Relaxed structures from a DFT study of F on O's site next to Ti on Mg's site in MgO (Fm-3m)

They can include metastable forms and reference structures, such as a clean host or a free molecule. Learned potentials proposed many of the starting structures, and made any amorphous part.

A periodic cell (FMg79O79Ti, charge +2, net moment 1 μB), relaxed in HSE06:
160
Lattice="4.2019 8.4039 -8.4039 8.4039 8.4039 4.2019 8.4039 -8.4039 4.2019" pbc="T T T"
O 8.401 4.205 -6.302
Mg 4.201 6.179 -6.284
O 6.271 6.332 -6.312
Mg 6.417 8.404 -6.264
O 8.401 12.603 -6.302
O 8.417 2.088 -4.198
Mg 10.485 2.144 -4.204
O 12.605 2.077 -4.192
Mg 4.201 4.184 -4.19
O 6.299 4.203 -4.207
Mg 8.399 4.208 -4.203
O 10.51 4.202 -4.201
O 4.202 6.325 -4.224
Mg 6.303 6.298 -4.196
O 8.397 6.307 -4.21
Mg 10.506 6.311 -4.204
O 6.276 8.404 -4.222
Mg 8.42 8.404 -4.189
O 10.503 8.404 -4.206
O 8.397 10.501 -4.21
Mg 10.506 10.498 -4.204
O 10.51 12.606 -4.201
O 12.605 14.732 -4.192
O 8.394 0 -2.114
Mg 10.39 0 -2.063
F 12.605 0 -2.089
O 2.09 2.091 -2.092
Mg 4.203 2.104 -2.102
O 6.298 2.1 -2.101
Mg 8.388 2.112 -2.101
O 10.536 2.072 -2.111
O 14.674 2.072 -2.11
Mg 12.605 2.226 -2.082
O 4.198 4.202 -2.1
Mg 6.301 4.201 -2.101
O 8.407 4.198 -2.106
Mg 10.495 4.223 -2.1
O 12.605 4.224 -2.106
Mg 14.715 4.224 -2.097
O 6.298 6.304 -2.105
Mg 8.402 6.302 -2.106
O 10.5 6.306 -2.104
Mg 12.604 6.317 -2.101
O 14.71 6.308 -2.097
Mg 6.309 8.404 -2.091
O 8.397 8.404 -2.109
Mg 10.507 8.404 -2.107
O 12.603 8.404 -2.1
Mg 14.7 8.404 -2.103
O 16.821 8.404 -2.084
Mg 8.402 10.506 -2.106
O 10.5 10.502 -2.104
Mg 12.604 10.491 -2.101
O 14.71 10.5 -2.097
Mg 10.495 12.585 -2.1
O 12.605 12.584 -2.106
Mg 14.715 12.584 -2.097
Mg 6.306 -2.103 -0.001
O 8.411 -2.095 -0.009
Mg 10.504 -2.105 0.006
O 1.985 0 0.031
Mg 4.245 0 -0.004
O 6.307 0 -0.003
Mg 8.39 0 0.013
O 10.531 0 -0.02
Mg 2.12 2.144 -0.002
O 4.187 2.088 0.004
Mg 6.306 2.103 -0.001
O 8.411 2.096 -0.009
Mg 10.504 2.105 0.006
O 12.605 2.079 -0.022
Mg 14.707 2.107 0.006
Mg 4.206 4.207 0.001
O 6.302 4.2 0
Mg 8.403 4.195 -0.007
O 10.507 4.199 -0.005
Mg 12.604 4.22 0.012
O 14.702 4.201 -0.005
Mg 16.803 4.196 -0.001
Mg 6.301 6.297 -0.007
O 8.402 6.305 -0.002
Mg 10.505 6.301 -0.01
O 12.6 6.308 0.004
Mg 14.699 6.304 0
O 16.82 6.316 0.004
Mg 18.889 6.26 -0.002
Mg 8.404 8.404 -0.034
O 10.496 8.404 -0.001
Mg 12.608 8.404 -0.009
O 14.699 8.404 0.003
Mg 16.761 8.404 -0.007
O 19.024 8.404 0.03
Mg 10.505 10.507 -0.01
O 12.6 10.5 0.004
Mg 14.699 10.504 0
O 10.507 12.609 -0.005
Mg 12.605 0 0.122
Mg 10.539 8.404 2.048
Mg 6.302 -4.194 2.096
O 8.406 -4.2 2.102
Mg 10.506 -4.194 2.097
Mg 4.216 -2.111 2.103
O 6.304 -2.1 2.097
Mg 8.405 -2.095 2.098
O 10.51 -2.097 2.098
Mg 12.605 -2.111 2.117
O 4.211 0 2.089
Mg 6.313 0 2.104
O 8.409 0 2.095
Mg 10.495 0 2.117
O 12.607 0 2.124
Mg 4.216 2.111 2.103
O 6.304 2.101 2.097
Mg 8.405 2.096 2.098
O 10.51 2.098 2.098
Mg 12.605 2.111 2.117
O 14.702 2.1 2.097
Mg 6.302 4.194 2.096
O 8.406 4.2 2.102
Mg 10.506 4.194 2.097
O 12.602 4.202 2.102
Mg 14.705 4.203 2.101
O 16.811 4.207 2.096
O 6.312 6.313 2.111
Mg 8.404 6.263 2.066
O 10.494 6.314 2.11
Mg 12.607 6.3 2.1
O 14.702 6.304 2.101
Mg 16.792 6.293 2.101
O 18.94 6.333 2.091
O 8.403 8.404 2.11
O 12.591 8.404 2.118
Mg 14.699 8.404 2.1
Ti 8.404 8.404 4.105
Mg 8.404 -4.161 4.191
O 10.498 -4.202 4.206
O 8.405 -2.094 4.199
Mg 10.506 -2.093 4.204
O 12.609 -2.101 4.209
Mg 8.403 0 4.202
O 10.508 0 4.207
Mg 12.599 0 4.204
O 14.714 0 4.203
O 8.405 2.094 4.199
Mg 10.506 2.094 4.204
O 12.609 2.101 4.209
Mg 14.705 2.108 4.195
O 16.806 2.099 4.2
Mg 8.404 4.161 4.191
O 10.498 4.202 4.206
Mg 12.61 4.197 4.203
O 14.706 4.204 4.202
Mg 16.807 4.209 4.195
Mg 10.523 6.26 4.2
O 12.591 6.317 4.206
Mg 12.603 -2.103 6.302
Mg 14.672 0 6.251
Mg 12.603 2.104 6.302
O 14.716 2.091 6.313
Mg 16.808 2.141 6.268

A periodic cell (FMg79O79Ti, charge +1, net moment 2 μB), relaxed in HSE06:
160
Lattice="4.2019 8.4039 -8.4039 8.4039 8.4039 4.2019 8.4039 -8.4039 4.2019" pbc="T T T"
Mg 4.2 6.298 -6.302
O 6.302 6.319 -6.32
Mg 8.423 10.509 -6.283
Mg 6.302 8.395 -6.188
O 8.399 2.103 -4.202
Mg 10.48 2.112 -4.203
O 12.578 2.081 -4.203
O 2.103 4.203 -4.204
Mg 4.2 4.204 -4.203
O 6.3 4.203 -4.202
Mg 8.401 4.204 -4.202
O 10.502 4.203 -4.205
O 4.206 6.306 -4.206
Mg 6.301 6.291 -4.186
O 8.399 6.307 -4.207
Mg 10.503 6.303 -4.204
O 12.598 6.311 -4.204
O 6.302 8.401 -4.179
Mg 8.411 8.402 -4.187
O 10.498 8.405 -4.208
O 8.402 10.502 -4.202
Mg 10.506 10.505 -4.199
O 10.504 12.607 -4.204
Mg 12.595 12.592 -4.203
O 8.403 0 -2.101
Mg 10.489 -0.001 -2.094
O 12.631 0.003 -2.128
O 2.101 2.081 -2.128
Mg 4.221 2.105 -2.121
O 6.303 2.098 -2.1
Mg 8.403 2.103 -2.101
O 10.504 2.098 -2.103
Mg 12.585 2.105 -2.081
O 14.706 2.081 -2.074
O 4.199 4.196 -2.098
Mg 6.304 4.203 -2.098
O 8.403 4.202 -2.101
Mg 10.502 4.203 -2.104
O 12.608 4.196 -2.105
Mg 14.705 4.219 -2.099
O 6.303 6.3 -2.097
Mg 8.403 6.301 -2.101
O 10.503 6.3 -2.105
Mg 12.605 6.306 -2.105
O 14.704 6.311 -2.094
Mg 16.803 6.306 -2.101
O 8.403 8.403 -2.101
Mg 10.506 8.402 -2.11
O 12.604 8.405 -2.104
Mg 14.706 8.405 -2.102
O 16.804 8.405 -2.1
Mg 8.403 10.507 -2.101
O 10.504 10.507 -2.105
Mg 12.607 10.503 -2.105
O 14.705 10.503 -2.099
Mg 10.504 12.608 -2.103
O 12.608 12.608 -2.105
Mg 14.705 12.592 -2.091
Mg 6.318 -2.113 0.001
O 8.407 -2.104 -0.001
Mg 10.506 -2.101 -0.001
F 2.1 -0.116 0
Mg 4.317 -0.009 0
O 6.325 -0.003 0.001
Mg 8.412 -0.002 0.001
O 10.51 0.001 -0.007
Mg 12.596 -0.001 0.017
Ti 2.1 2.122 0
O 4.228 2.081 0
Mg 6.326 2.112 0.001
O 8.407 2.103 0
Mg 10.501 2.101 0.002
O 12.605 2.098 0.001
Mg 14.705 2.112 0.024
Mg 4.204 4.219 0.001
O 6.304 4.203 0.002
Mg 8.405 4.204 -0.001
O 10.506 4.203 0
Mg 12.606 4.204 0.001
O 14.704 4.203 0.002
Mg 16.804 4.203 0.002
Mg 6.303 6.303 0.001
O 8.408 6.307 0.005
Mg 10.505 6.291 -0.016
O 12.601 6.306 0.003
Mg 14.705 6.303 0.001
O 16.803 6.3 0.001
Mg 18.892 6.291 -0.001
Mg 8.396 8.402 -0.015
O 10.505 8.401 -0.023
Mg 12.614 8.402 -0.017
O 14.7 8.405 0.006
Mg 16.799 8.402 -0.002
O 18.885 8.401 -0.001
Mg 20.894 8.395 -0.001
Mg 10.506 10.516 -0.024
O 12.605 10.502 -0.001
Mg 14.709 10.505 -0.002
Mg 10.505 8.395 1.986
Mg 6.301 -4.2 2.102
O 8.407 -4.207 2.103
Mg 10.505 -4.185 2.098
Mg 4.202 -2.106 2.102
O 6.299 -2.098 2.096
Mg 8.407 -2.098 2.101
O 10.507 -2.093 2.093
Mg 12.605 -2.098 2.105
O 4.175 0.003 2.075
Mg 6.319 -0.001 2.11
O 8.406 0.001 2.1
Mg 10.505 0.001 2.101
O 12.606 0.001 2.104
Mg 14.705 -0.002 2.109
O 6.303 2.098 2.101
Mg 8.407 2.099 2.102
O 10.505 2.099 2.099
Mg 12.604 2.099 2.104
O 14.706 2.103 2.105
O 4.198 4.196 2.098
Mg 6.304 4.204 2.1
O 8.407 4.204 2.104
Mg 10.505 4.188 2.091
O 12.602 4.204 2.105
Mg 14.707 4.204 2.103
O 16.807 4.202 2.101
O 6.306 6.306 2.105
Mg 8.402 6.298 2.099
O 10.504 6.319 2.118
Mg 12.606 6.298 2.1
O 14.701 6.307 2.105
Mg 16.807 6.301 2.101
O 18.913 6.307 2.096
O 8.43 8.407 2.127
O 12.579 8.407 2.127
Mg 14.721 8.402 2.093
Mg 8.401 -4.185 4.201
O 10.504 -4.126 4.202
Mg 10.504 -2.081 4.202
O 12.613 -2.093 4.204
Mg 8.404 0.001 4.201
O 10.504 0.003 4.202
Mg 12.604 0.001 4.202
O 14.713 0.001 4.208
O 8.401 2.099 4.201
Mg 10.504 2.092 4.202
O 12.607 2.099 4.203
Mg 14.704 2.101 4.199
O 16.809 2.098 4.201
O 10.504 4.181 4.202
Mg 12.615 4.188 4.202
O 14.706 4.203 4.204
Mg 16.81 4.203 4.2
Mg 10.504 6.189 4.202
O 8.42 6.319 4.201
O 12.588 6.319 4.202
Mg 14.689 -0.001 6.294
Mg 12.601 2.099 6.301
O 14.705 2.098 6.303
Mg 16.787 2.105 6.283
O 12.601 4.204 6.3

A periodic cell (FMg79O79Ti, net moment 3 μB), relaxed in HSE06:
160
Lattice="4.2019 8.4039 -8.4039 8.4039 8.4039 4.2019 8.4039 -8.4039 4.2019" pbc="T T T"
Mg 4.201 6.308 -6.305
O 6.299 6.337 -6.33
O 8.416 8.403 -6.289
Mg 6.313 8.46 -6.206
O 8.399 2.103 -4.209
Mg 10.479 2.108 -4.207
O 12.516 2.066 -4.211
Mg 4.2 4.202 -4.201
O 6.302 4.21 -4.209
Mg 8.401 4.208 -4.205
O 10.498 4.204 -4.207
O 4.205 6.308 -4.207
Mg 6.3 6.304 -4.197
O 8.399 6.306 -4.205
Mg 10.507 6.298 -4.205
O 6.301 8.402 -4.176
Mg 8.414 8.41 -4.187
O 10.51 8.401 -4.197
O 8.413 10.506 -4.183
Mg 10.503 10.506 -4.2
O 12.607 10.503 -4.197
O 10.501 12.605 -4.198
Mg 12.588 12.594 -4.202
O 12.589 14.696 -4.206
O 2.093 2.066 -2.19
Mg 6.312 0.007 -2.103
O 8.403 -0.001 -2.099
Mg 10.491 0.002 -2.093
O 12.619 0.001 -2.118
Mg 4.198 2.106 -2.088
O 6.319 2.101 -2.114
Mg 8.406 2.103 -2.105
O 10.497 2.096 -2.098
Mg 12.617 2.105 -2.106
O 4.202 4.203 -2.108
Mg 6.304 4.202 -2.1
O 8.406 4.203 -2.107
Mg 10.506 4.197 -2.109
O 12.6 4.202 -2.102
Mg 14.707 4.202 -2.092
O 16.813 4.208 -2.092
O 6.302 6.302 -2.103
Mg 8.402 6.301 -2.105
O 10.504 6.298 -2.109
Mg 12.608 6.299 -2.106
O 14.705 6.309 -2.091
Mg 16.802 6.299 -2.102
O 8.402 8.403 -2.102
Mg 10.508 8.4 -2.109
O 12.609 8.403 -2.104
Mg 14.707 8.401 -2.101
Mg 8.405 10.509 -2.098
O 10.509 10.507 -2.102
Mg 12.609 10.504 -2.102
O 14.707 10.505 -2.101
Mg 10.504 12.61 -2.1
O 12.61 12.61 -2.103
Mg 14.704 12.6 -2.094
O 14.698 2.148 -1.952
F 1.895 -0.223 -0.204
Mg 6.309 -2.098 0.005
O 8.406 -2.103 0.003
Mg 10.506 -2.106 0.003
O 6.329 -0.001 0.005
Mg 8.411 -0.003 0.004
O 10.506 -0.002 -0.001
Mg 12.598 0.004 0.011
Mg 4.298 0.057 0.014
Ti 2.128 2.025 0.028
O 4.35 2.148 -0.007
Mg 6.345 2.124 0.002
O 8.414 2.103 0.002
Mg 10.506 2.101 -0.002
O 12.59 2.1 0.018
Mg 14.704 2.125 0.044
Mg 4.21 4.202 0.002
O 6.328 4.223 -0.001
Mg 8.409 4.208 -0.004
O 10.505 4.2 -0.005
Mg 12.607 4.202 0.002
O 14.702 4.224 0.029
Mg 16.802 4.2 0.004
Mg 6.302 6.301 -0.003
O 8.407 6.307 -0.006
Mg 10.505 6.288 -0.02
O 12.602 6.307 0.001
Mg 14.703 6.303 0.006
O 16.801 6.301 0.005
Mg 18.889 6.287 -0.002
Mg 8.389 8.404 -0.017
O 10.505 8.391 -0.035
Mg 12.615 8.406 -0.013
O 14.704 8.404 0.004
Mg 16.797 8.4 -0.002
O 18.872 8.391 -0.003
Mg 20.884 8.395 -0.01
Mg 10.506 10.513 -0.024
O 12.614 10.503 -0.008
Mg 14.706 10.507 0.001
O 10.507 12.609 -0.005
Mg 10.495 8.396 1.977
Mg 6.303 -4.202 2.103
O 8.408 -4.21 2.104
Mg 10.509 -4.221 2.115
Mg 4.198 -2.089 2.098
O 6.303 -2.1 2.098
Mg 8.41 -2.107 2.106
O 10.506 -2.101 2.098
Mg 12.603 -2.104 2.103
Mg 6.32 0.005 2.115
O 8.41 -0.002 2.104
Mg 10.504 -0.004 2.103
O 12.602 -0.001 2.104
Mg 14.701 -0.002 2.106
Mg 4.193 2.111 2.094
O 6.32 2.102 2.116
Mg 8.407 2.1 2.107
O 10.501 2.099 2.104
Mg 12.598 2.101 2.106
O 14.701 2.107 2.112
Mg 6.301 4.2 2.099
O 8.407 4.202 2.103
Mg 10.502 4.19 2.086
O 12.599 4.208 2.111
Mg 14.704 4.214 2.11
O 16.807 4.207 2.108
O 6.299 6.304 2.101
Mg 8.395 6.298 2.092
O 10.499 6.293 2.086
Mg 12.601 6.309 2.104
O 14.701 6.314 2.113
Mg 16.806 6.303 2.105
O 18.909 6.307 2.101
O 8.391 8.398 2.088
O 12.589 8.406 2.117
Mg 8.418 -4.221 4.204
O 10.521 -4.149 4.218
O 8.402 -2.102 4.2
Mg 10.508 -2.1 4.205
O 12.613 -2.095 4.202
Mg 8.407 -0.004 4.204
O 10.505 -0.001 4.203
Mg 12.602 -0.003 4.2
O 14.701 0 4.197
Mg 10.503 2.094 4.203
O 12.601 2.102 4.201
Mg 14.704 2.103 4.201
O 16.798 2.1 4.191
O 10.501 4.185 4.202
Mg 12.61 4.197 4.204
O 14.7 4.211 4.206
Mg 16.811 4.201 4.206
Mg 10.488 6.195 4.188
O 12.576 6.338 4.203
O 12.599 -0.001 6.3
Mg 14.688 -0.001 6.286
Mg 12.6 2.101 6.299
O 14.692 2.1 6.291
Mg 16.808 2.095 6.303
O 12.597 4.211 6.296

A periodic cell (FMg79O79Ti, charge +2, net moment 1 μB), relaxed in DD-r2SCAN (33.3% exact exchange):
160
Lattice="4.1658 8.3316 -8.3316 8.3316 8.3316 4.1658 8.3316 -8.3316 4.1658" pbc="T T T"
O 6.216 6.278 -6.254
O 8.328 4.169 -6.244
Mg 4.165 6.125 -6.225
Mg 6.361 8.332 -6.207
O 8.343 2.071 -4.159
Mg 10.392 2.126 -4.165
O 12.496 2.061 -4.151
Mg 4.164 4.148 -4.151
O 2.085 4.169 -4.168
O 6.244 4.167 -4.167
Mg 8.326 4.172 -4.164
O 10.419 4.167 -4.162
Mg 6.248 6.243 -4.156
O 4.165 6.271 -4.185
O 8.324 6.253 -4.171
Mg 10.415 6.256 -4.165
O 6.222 8.332 -4.183
Mg 8.347 8.332 -4.151
O 10.413 8.332 -4.167
Mg 12.497 8.332 -4.162
O 8.324 10.41 -4.171
Mg 10.415 10.407 -4.165
O 10.419 12.497 -4.162
O 12.497 14.602 -4.151
Mg 6.24 0 -2.081
O 8.32 0 -2.091
F 12.496 0 -2.07
O 2.071 2.073 -2.07
Mg 4.167 2.086 -2.081
O 6.244 2.083 -2.08
Mg 8.315 2.093 -2.079
O 10.445 2.053 -2.089
O 14.547 2.054 -2.088
Mg 12.496 2.206 -2.059
O 4.161 4.166 -2.079
Mg 6.246 4.165 -2.08
O 8.334 4.161 -2.085
Mg 10.404 4.187 -2.079
O 12.496 4.188 -2.084
Mg 14.588 4.188 -2.076
O 16.66 4.163 -2.079
Mg 8.329 6.248 -2.085
Mg 16.659 6.246 -2.082
O 6.244 6.25 -2.084
O 10.409 6.252 -2.083
Mg 12.496 6.262 -2.08
O 14.583 6.253 -2.076
Mg 6.254 8.332 -2.07
O 8.325 8.332 -2.088
Mg 10.416 8.332 -2.086
O 12.494 8.332 -2.079
Mg 14.574 8.332 -2.082
O 16.675 8.332 -2.064
Mg 8.329 10.416 -2.085
O 10.409 10.411 -2.083
Mg 12.496 10.401 -2.08
O 14.583 10.41 -2.076
Mg 16.659 10.417 -2.082
Mg 10.404 12.476 -2.079
O 12.496 12.476 -2.084
Mg 14.588 12.476 -2.076
Mg 10.299 0 -2.042
Mg 6.251 -2.085 0.002
O 8.338 -2.078 -0.006
Mg 10.412 -2.087 0.009
O 1.976 0 0.034
Mg 4.205 0 -0.001
O 6.251 0 0
Mg 8.317 0 0.015
O 10.44 0 -0.017
Mg 2.103 2.126 0.001
O 4.151 2.071 0.007
Mg 6.251 2.085 0.002
O 8.338 2.078 -0.006
Mg 10.412 2.087 0.009
O 12.496 2.061 -0.019
Mg 14.58 2.088 0.01
Mg 4.169 4.171 0.004
O 6.248 4.164 0.003
Mg 8.33 4.159 -0.004
O 10.417 4.163 -0.002
Mg 12.496 4.184 0.015
O 14.575 4.164 -0.002
Mg 16.657 4.16 0.002
Mg 6.246 6.243 -0.004
Mg 10.414 6.247 -0.007
Mg 14.573 6.25 0.003
Mg 18.723 6.205 0.001
O 8.33 6.25 0.001
O 12.491 6.253 0.007
O 16.674 6.261 0.007
Mg 8.332 8.332 -0.03
O 10.406 8.332 0.001
Mg 12.499 8.332 -0.005
O 14.572 8.332 0.006
Mg 16.62 8.332 -0.003
O 18.85 8.332 0.033
Mg 10.414 10.416 -0.007
O 12.491 10.41 0.007
Mg 14.573 10.413 0.003
Mg 12.496 0 0.121
Mg 8.331 6.209 2.049
Mg 10.448 8.332 2.033
Mg 6.247 -4.158 2.08
O 8.333 -4.164 2.087
Mg 10.416 -4.158 2.082
Mg 4.18 -2.093 2.088
O 6.25 -2.083 2.082
Mg 8.332 -2.077 2.083
O 10.419 -2.079 2.083
Mg 12.496 -2.092 2.101
O 4.175 0 2.075
Mg 6.258 0 2.088
O 8.337 0 2.08
Mg 10.405 0 2.102
O 12.498 0 2.107
Mg 4.18 2.093 2.088
O 6.25 2.083 2.082
Mg 8.332 2.077 2.083
O 10.419 2.079 2.083
Mg 12.496 2.092 2.101
O 14.575 2.081 2.082
Mg 6.247 4.158 2.081
O 8.333 4.164 2.087
Mg 10.416 4.158 2.082
O 12.493 4.166 2.086
Mg 14.578 4.166 2.086
O 16.665 4.17 2.081
Mg 12.498 6.246 2.085
O 14.575 6.249 2.086
Mg 16.647 6.239 2.086
O 6.258 6.259 2.096
O 10.403 6.259 2.095
O 18.777 6.278 2.077
O 8.33 8.332 2.092
O 12.483 8.332 2.101
Ti 8.331 8.332 4.08
O 10.408 -4.165 4.172
Mg 8.331 -4.126 4.159
O 8.332 -2.076 4.165
Mg 10.415 -2.076 4.171
O 12.5 -2.083 4.175
O 10.417 0 4.174
Mg 12.49 0 4.17
O 14.586 0 4.169
O 8.332 2.076 4.165
Mg 10.415 2.076 4.171
O 12.5 2.083 4.175
Mg 14.578 2.089 4.162
O 16.661 2.082 4.167
Mg 8.331 4.126 4.159
O 10.408 4.165 4.172
Mg 12.501 4.16 4.169
O 14.579 4.167 4.169
Mg 16.662 4.173 4.162
Mg 10.435 6.205 4.167
O 12.483 6.261 4.173
Mg 14.545 0 6.2
Mg 16.662 2.123 6.215
O 14.589 2.073 6.262

A periodic cell (FMg79O79Ti, charge +1, net moment 2 μB), relaxed in DD-r2SCAN (33.3% exact exchange):
160
Lattice="4.1658 8.3316 -8.3316 8.3316 8.3316 4.1658 8.3316 -8.3316 4.1658" pbc="T T T"
O 6.248 6.264 -6.265
Mg 4.163 6.243 -6.247
Mg 8.332 6.243 -6.247
Mg 8.352 10.418 -6.227
Mg 6.247 8.321 -6.134
O 8.327 2.084 -4.166
Mg 10.39 2.092 -4.167
O 12.464 2.061 -4.166
O 2.085 4.166 -4.168
Mg 4.164 4.167 -4.167
O 6.246 4.167 -4.166
Mg 8.329 4.167 -4.165
O 10.411 4.166 -4.168
Mg 12.493 4.183 -4.166
Mg 10.413 6.248 -4.167
O 4.17 6.251 -4.169
O 8.326 6.252 -4.17
O 12.489 6.256 -4.168
Mg 8.338 8.33 -4.15
O 10.407 8.332 -4.171
O 8.33 10.41 -4.164
Mg 10.416 10.414 -4.162
O 10.414 12.498 -4.167
Mg 12.487 12.483 -4.166
Mg 6.247 6.236 -4.149
O 6.247 8.327 -4.142
O 8.331 -0.001 -2.082
Mg 10.399 -0.002 -2.075
O 12.523 0.002 -2.109
O 2.083 2.061 -2.115
Mg 4.186 2.086 -2.103
O 6.249 2.079 -2.082
Mg 8.331 2.084 -2.082
O 10.413 2.079 -2.083
Mg 12.475 2.086 -2.061
O 4.163 4.159 -2.079
Mg 6.25 4.166 -2.079
O 8.331 4.166 -2.082
Mg 10.411 4.166 -2.085
O 12.499 4.159 -2.086
Mg 14.579 4.183 -2.078
O 6.249 6.245 -2.078
Mg 8.331 6.247 -2.082
O 10.413 6.245 -2.087
Mg 12.497 6.251 -2.086
O 14.577 6.256 -2.075
Mg 16.658 6.251 -2.083
O 8.331 8.33 -2.082
Mg 10.415 8.329 -2.091
O 12.496 8.332 -2.086
Mg 14.579 8.332 -2.083
O 16.659 8.332 -2.081
Mg 8.331 10.415 -2.082
O 10.414 10.416 -2.087
Mg 12.499 10.412 -2.086
O 14.579 10.412 -2.081
Mg 10.413 12.499 -2.084
O 12.5 12.499 -2.086
Mg 14.579 12.483 -2.073
O 14.579 2.061 -2.05
Mg 6.264 -2.095 0.001
O 8.335 -2.086 0
Mg 10.415 -2.083 -0.001
F 2.082 -0.116 0.001
Mg 4.279 -0.011 0.001
O 6.271 -0.005 0.001
Mg 8.34 -0.002 0.002
O 10.42 0 -0.006
Mg 12.488 -0.002 0.017
Ti 2.082 2.098 0.001
O 4.198 2.061 0.001
Mg 6.272 2.092 0.002
O 8.335 2.084 0.001
Mg 10.411 2.083 0.003
O 12.496 2.079 0.002
Mg 14.578 2.092 0.025
Mg 4.169 4.183 0.001
O 6.25 4.166 0.003
Mg 8.333 4.167 0
O 10.416 4.167 0.001
Mg 12.497 4.167 0.002
O 14.577 4.166 0.003
Mg 16.659 4.166 0.003
Mg 6.249 6.248 0.002
Mg 10.415 6.236 -0.015
Mg 14.578 6.248 0.002
O 16.658 6.245 0.001
Mg 18.73 6.236 0
O 8.336 6.252 0.005
O 12.492 6.251 0.004
Mg 8.324 8.33 -0.014
O 10.414 8.327 -0.023
Mg 12.505 8.33 -0.016
O 14.574 8.332 0.007
Mg 16.654 8.329 -0.001
O 18.722 8.327 0
Mg 20.714 8.321 0
Mg 10.415 10.424 -0.024
O 12.497 10.411 -0.001
Mg 14.583 10.414 -0.002
Mg 10.414 8.321 1.969
Mg 6.246 -4.165 2.084
O 8.334 -4.172 2.086
Mg 10.415 -4.149 2.08
O 6.244 -2.08 2.079
Mg 8.335 -2.081 2.084
O 10.416 -2.075 2.076
Mg 12.496 -2.081 2.088
O 4.138 0.002 2.057
Mg 6.265 -0.002 2.092
O 8.334 0 2.082
Mg 10.414 0 2.084
O 12.498 0 2.087
Mg 14.578 -0.002 2.092
O 6.25 2.079 2.084
Mg 8.335 2.081 2.085
O 10.415 2.081 2.082
Mg 12.495 2.081 2.087
O 14.579 2.084 2.088
O 4.162 4.159 2.081
Mg 6.25 4.167 2.083
O 8.335 4.168 2.087
Mg 10.414 4.151 2.074
O 12.494 4.168 2.087
Mg 14.58 4.167 2.085
O 16.662 4.166 2.083
Mg 8.329 6.243 2.082
Mg 12.498 6.243 2.082
Mg 16.662 6.247 2.083
O 6.252 6.251 2.088
O 10.414 6.264 2.1
O 14.575 6.252 2.088
O 18.75 6.252 2.079
O 8.358 8.334 2.11
O 12.47 8.334 2.11
Mg 14.595 8.33 2.076
O 10.414 -4.089 4.166
Mg 10.414 -2.063 4.166
O 12.504 -2.075 4.169
Mg 8.332 0 4.166
O 10.414 0.002 4.166
Mg 12.496 0 4.167
O 14.586 0 4.172
O 8.329 2.081 4.166
Mg 10.414 2.074 4.166
O 12.498 2.081 4.167
Mg 14.577 2.083 4.163
O 16.663 2.079 4.165
O 10.414 4.146 4.166
Mg 12.506 4.151 4.167
O 14.579 4.167 4.168
Mg 16.666 4.166 4.164
Mg 10.414 6.138 4.166
O 8.348 6.264 4.166
O 12.48 6.264 4.167
Mg 14.563 -0.002 6.241
Mg 12.493 2.081 6.247
O 14.578 2.079 6.248
Mg 16.642 2.086 6.228
O 12.493 4.168 6.246
